* WMo2 in Fmmm, +0.75% biaxial strain in the (001) plane: PBE d_max from W to its first coordination shell 2.765 angstrom, relative change in the (001) interplanar spacing -0.654 %